Within GGA-PBEsol, the (11-20) face of ScTlSe2 (R-3m, No. 166) (7.8 Å thick film) is found to have a surface formation energy of 0.53 J/m².
Within PET-MAD-S 1.6 (machine-learned potential), the (110) face of Ta2VC3 (I4/mmm, No. 139) (6.6 Å thick film) is found to have a surface formation energy of 1.61 J/m².
The (110) face of rock-salt lithium chloride (Fm-3m, No. 225) (14.3 Å thick film) was studied in GGA-PBE (remark: doubtful: it includes the strain energy of another functional's geometry), where its surface formation energy equals 0.29 J/m².
The (11-20) face of RuCuAl4 (R-3m, No. 166) (4.1 Å thick film) was studied in PET-MAD-S 1.6 (machine-learned potential), where its surface formation energy equals 1.45 J/m².